First-principles data

At the DFT-r2SCAN level, AlGaN2 (space group P3m1) (3 + 3 superlattice) shows a Debye temperature from elastic constants of 752.6 K.
At the PET-OMat-S (machine-learned potential) level, Mg2S2SeTeZn2 (space group Pmm2) (1 + 1 superlattice) shows a Debye temperature from elastic constants of 267.8 K.
At the DFT-PBEsol level, AlGaSe3 (space group Pmm2) (1 + 1 superlattice) shows a Debye temperature from elastic constants of 239.0 K.
At the DFT-HSE06 level, CCa6Mg2N (space group P4/mmm) (1 + 1 superlattice) shows a Debye temperature from elastic constants of 389.1 K.
According to DFT-PBEsol, TaTiSi4 (space group F222) (1 + 1 superlattice) has a Debye temperature from elastic constants of 600.4 K.
According to rVV10, NbSTa (space group P21/m) (2 + 2 superlattice) has a Debye temperature from elastic constants of 297.9 K.
According to DFT-r2SCAN, CoIr2NiSc4 (space group R-3m) (1 + 1 superlattice) has a Debye temperature from elastic constants of 317.5 K.
At the DFT-PBEsol level, Co2MgNi2Zr (space group Imm2) (1 + 1 superlattice) shows a Debye temperature from elastic constants of 471.4 K.
At the PET-OMat-S (machine-learned potential) level, BaGe2Ni2Si2SrZn2 (space group C222) (1 + 1 superlattice) shows a Debye temperature from elastic constants of 307.9 K.
According to WC, GeS4Si (space group I-4) (1 + 1 superlattice) has a Debye temperature from elastic constants of 280.5 K.
According to PET-OMAD-S (machine-learned potential), As2CdHgP2 (space group C2) (1 + 1 superlattice) has a Debye temperature from elastic constants of 207.7 K.
At the PET-OMAD-S (machine-learned potential) level, Ca4AgAuN2 (space group Amm2) (1 + 1 superlattice) shows a Debye temperature from elastic constants of 308.3 K.
At the DFT-PBEsol level, ScInNb2O8 (space group P2) (1 + 1 superlattice) shows a Debye temperature from elastic constants of 508.8 K.
According to PET-MAD-S 1.6 (machine-learned potential), Ru3Ta2Ti2W (space group P4mm) (2 + 2 superlattice) has a Debye temperature from elastic constants of 350.2 K.
At the MACE-MPA-0 (machine-learned potential) level, Sc2BiSb (space group P3m1) (2 + 2 superlattice) shows a Debye temperature from elastic constants of 261.8 K.
According to PET-OMAD-S (machine-learned potential), AuPb2PdY4 (space group Pm) (1 + 1 superlattice) has a Debye temperature from elastic constants of 208.1 K.